rhombohedral SrLaPSe [R3m, no. 160], (0001) in-plane biaxial strain of +1.6%
functional: PBEsol
remark: doubtful
mean electronic relative permittivity: 8.859
long-wavelength refractive index (mean over directions): 2.976

trigonal ordered In0.5Al0.5P0.5As0.5 [P3m1, no. 156]
functional: PBEsol
remark: doubtful
mean electronic relative permittivity: 10.35
long-wavelength refractive index (mean over directions): 3.216